Simulation summary

[r2SCAN meta-GGA] Y6CoSn2 [Imm2]: Sn 5p orbital occupancy per atom = 3.3, occupied Sn 5p band center relative to the Fermi level = -1.99 eV
[r2SCAN shifted to the HSE06 gap+SOC] CsAtCl6 [R-3m, rhombohedral]: refractive index at 589 nm (E ⊥ c) = 2.72, refractive index at 589 nm for light polarized along c = 2.88